| Formula | Symmetry | System | Method | Remark | Result |
|---|---|---|---|---|---|
| V_O with added H near the a-HfO2/a-InGa3Zn2O8 interface | - | 1.0 Å into the amorphous HfO2 from interface 1 | HISS | one site in one model; not checked against measurements | energy gain on capture of a free H atom (positive if bound) without change of the charge state +1 3.72 eV |
| gadolinium-doped wurtzite AlN (8.33% of cation sites) | - | (0001) film at +3% biaxial strain, one quasi-random Al44Gd4N48 cell, lowest unconstrained path found for polarization reversal in 48 formula units | HSE06 on r2SCAN+rVV10 geometries | 4f levels left out | calculated band gap Eg (at the transition state) 4.16 eV |
| amorphous GaZnO_x (Ga/Zn = 1/1) | - | O atom (bonded to 1 Ga and 2 Zn; 2.67 Å from the defect) at interstitial H (charge -1; as H on metal; nearest metals Zn at 1.6 Å, Zn at 1.9 Å, Ga at 2.2 Å, Ga at 3.0 Å and Ga at 3.1 Å) | r2SCAN | not checked against measurements; a learned potential made the glass; usually not the lowest form at this charge; without the cell's charged background, about 0.2 eV higher per unit of positive charge; with the core hole its sign may differ | O 1s XPS binding energy shift (initial-state approximation) referenced to the mean of all O sites in the defect-free film -0.38 eV; O 1s binding energy shift in the initial-state approximation, relative to the same atom without the defect -0.10 eV |
| BuPO3H2 adsorbed on amorphous Si2N2O with 1.7 NH2, 3.4 OH and 3.4 NH per nm² | - | coverage 0.85 per nm², intact | r2SCAN+rVV10 | one small patch, and a learned potential made the glass; the surface is metastable, as it has a lower form | r_min(H···O), hydrogen bond O–H···O with adsorbate as H donor 1.64 Å; largest change in P-O bond length on adsorption 0.034 Å; largest change in O-H bond length on adsorption 0.034 Å |
| 4H-silicon carbide | - | (O(i) + C(i)) complex, 4H polytype, charge +2, Cs symmetry, local vibrational mode: the 6th highest of 6 found about its light atoms, in a phonon gap | r2SCAN | further local modes may be missing | kinetic energy distribution (KED) fraction for the O atom in the defect 0.29; squared amplitude of the normalized mass-weighted eigenvector on a Si atom 1.74 Å from the defect O 0.22; squared amplitude of the normalized mass-weighted eigenvector on a Si atom 1.67 Å from the defect O 0.06; fraction of the mode's kinetic energy on one C atom 1.43 Å from the defect C atom 0.05; inclination to the c axis of the motion of the oxygen atom in the defect 74 ° |
| the gas-phase dissociation SeCl(NHMe) → Se(NHMe) + Cl | - | - | CCSD(T)//ωB97X-D3(BJ) | not checked against measurements | bond cleavage energy at 0 K 2.56 eV |
| reaction Nb(CH3O)5(g) + 2 SiH3N(CH3)2(g) → NbSi2(s) + 2 CH3NCH2(g) + 5 CO(g) + 23/2 H2(g) | - | - | optB88-vdW//rev-vdW-DF2 | this method missed its lab check, putting depositions too far uphill | electronic energy change of the reaction, ΔE 12.46 eV; reaction Gibbs energy at 200 °C with all gaseous species at partial pressures of 1 bar 0.72 eV; reaction Gibbs energy at 300 °C with all gaseous species at partial pressures of 1 bar -1.24 eV; reaction Gibbs energy at 400 °C with all gaseous species at partial pressures of 1 bar -3.22 eV |
| InP | F-43m | ordered alloy with C on 1 of 8 In sites, neutral In7CP8 cell of symmetry F-43m, in shear on (111) along [11-2], other stresses relaxed | PBEsol | - | Cauchy shear stress τ under 1.4% shear deformation 0.27 GPa; Cauchy shear stress τ under 3.5% shear deformation 0.65 GPa; Cauchy shear stress τ under 7% shear deformation 1.20 GPa; Cauchy shear stress τ under 10.5% shear deformation 1.61 GPa; Cauchy shear stress τ under 14% shear deformation 1.87 GPa; Cauchy shear stress τ under 16.1% shear deformation 1.92 GPa |
| reaction CNH* → NH* + C* on Si-terminated TiSi(210) (axes b < c < a) | - | - | rev-vdW-DF2 | - | dTS(C-N), breaking bond 1.86 Å; TS imaginary mode frequency with a frozen slab (absolute value) 475 cm^-1; Bader charge on the adsorbate in the transition state (net) -2.14 e; ΔE_ZPE‡ for the forward reaction -0.06 eV |
| orthorhombic (Pca2_1) Hf0.5Zr0.5O2(111) ferroelectric capacitor with Ru(0001) electrodes at zero bias | - | 6 cation planes thick, ordered alloy, hcp Ru strained to fit the film, abrupt single-domain model, polarization counted from cubic fluorite, polarized from bottom to top, with one added H atom just under cation plane 2 from the bottom (by its place in the cubic fluorite), one per 45 Å², neutral cell | r2SCAN+rVV10 | not checked against measurements | formation energy of the added H (relative to H2 at 0 K, uncorrected) 0.54 eV; defect-induced Bader electron gain of the bottom electrode's own atoms 0.23; excess Bader electron count due to the defect, summed over the top electrode's own atoms 0.06; Bader charge of the added H 0.61 e |
| amorphous indium gallium oxide (In:Ga = 1:1) with self-trapped holes forming a peroxide defect of charge +2 | - | on atoms within a few Å of an O site at the top of the valence band, originally bonded to In at 2.04 Å, In at 2.10 Å, In at 2.11 Å | HSE06 | a learned potential made the glass; not checked against measurements, and a related check on crystals missed; a single hole may be bound too weakly; one site in one model | effective correlation energy U -0.22 eV |
| reaction between adsorbed Al(N(CH3)2)2 and adsorbed TiCl4 yielding Al(N(CH3)2)2Cl and TiCl3 adsorbates on aluminum-terminated Al3Ti(110) | - | - | rev-vdW-DF2 | - | dTS(Ti-Cl), breaking bond 2.57 Å; aluminum-chlorine distance in the activated complex (bond being formed) 2.87 Å; TS imaginary mode frequency with a frozen slab (absolute value) 83 cm^-1; ΔE_ZPE‡ for the forward reaction 0.00 eV |